Computed values

DFT-r2SCAN gives a Cl-for-N substitution (site 1 of 3) in monoclinic Zr$_4$CN$_3$ in P2/m, monoclinic (1/12 substitution) a density of states within about 0.4 eV of the Fermi level of 0.232 states/eV per atom.